Simulation summary

At the SevenNet-0 (machine-learned potential) level, Cu$_{2}$Pd$_{5}$Sb [I4/mmm, #139] (remark: doubtful: it relaxed to a cell whose proportions differ from the given one's by over 8%) shows a bulk modulus of 162 GPa.